crystal	symmetry	case	functional	remark	formation enthalpy [eV]
alpha-Ga2O3	R-3c	neutral O vacancy, 40-atom cell, Ga-rich	MACE-MPA-0 (machine-learned potential)	-	1.53
HfTiSi3Ge	Cm	neutral Ge vacancy (next to 4 Hf, 2 Si and 2 Ti), 24-atom cell, from the pure elements	PBEsol	-	1.12
Zr2CS MAX phase	-	neutral carbon vacancy, 32-atom supercell, referenced to the pure elements	PBEsol	-	3.05
Hf3ZrO8	Pmm2	neutral oxygen vacancy (site 5 of 6), 24-atom supercell, referenced to the pure elements	PBEsol	doubtful: it includes the strain energy of another functional's geometry	6.39
PbSiGe2	P3m1	neutral germanium vacancy (next to 4 Ge), 32-atom supercell, referenced to the pure elements	PET-MAD-S 1.6 (machine-learned potential)	-	2.39
willemite-II Si3N4	I-43d	neutral N vacancy, 28-atom cell, Si-rich	PBEsol+D3(BJ)	doubtful: it includes the strain energy of another functional's geometry	3.43
delta-Al3Ni2	-	neutral nickel vacancy, 30-atom host supercell, Ni-rich regime	PET-OMat-S (machine-learned potential)	-	1.96
Sc2InAlN4	Cm	neutral scandium antisite on the aluminum site, 32-atom supercell, referenced to the pure elements	PBE	-	-1.85
Ge3Si3N8	P-6	neutral N vacancy (next to 3 Si), 28-atom cell, from the pure elements	PBEsol	doubtful	5.69
GaBS2	P-6m2	neutral gallium vacancy, 32-atom supercell, referenced to the pure elements	MACE-MPA-0 (machine-learned potential)	doubtful: it includes the strain energy of another functional's geometry	2.84
MgAg6Cl8	Fm-3m	neutral chlorine interstitial, 30-atom supercell, referenced to the pure elements	PBEsol	-	0.88
In3GaP2As2	Amm2	neutral As-on-In antisite (site 1 of 2), 32-atom cell, from the pure elements	PET-OMat-S (machine-learned potential)	-	1.41
ZrRuNiSi2	I-4m2	neutral Si vacancy, 25-atom cell, from the pure elements	PET-OMat-S (machine-learned potential)	-	2.86
Ge3Si5	R3m	neutral germanium vacancy (site 3 of 3), 32-atom host supercell, Ge-rich regime	PBE	doubtful: it includes the strain energy of another functional's geometry	3.03
In2AlP3	P3m1	neutral Al vacancy, 24-atom cell, from the pure elements	SevenNet-l3i5 (machine-learned potential)	-	3.88
ZrO2	Ccce	neutral oxygen vacancy, biaxially strained by +2% in the (110) plane, supercell of 24 atoms, zirconium-rich	PBEsol	-	0.78